According to r2SCAN, InZr (P4/mmm) has a net spin moment of 0.00 μ_B/atom.
At the r2SCAN level, Al6BrHNa8O26Si6 (P1) shows a net spin moment of 0.00 μ_B/atom.